Simulation summary

Sr2Ca2Bi2Se (I4/mmm) by WC -> electron effective mass m* 0.06 mₑ
CsTiSe2 (C2/c) by DFT-PBEsol (remark: doubtful: the gap is so narrow that the bands may be inverted) -> electron effective mass m* 1.67 mₑ
HfAl2F8 (C2/m), (010) plane strained biaxially by -1% by DFT-PBEsol (remark: doubtful) -> electron effective mass m* 4.73 mₑ
YVSe4 (I4_1/a) by DFT-r2SCAN -> electron effective mass m* 1.41 mₑ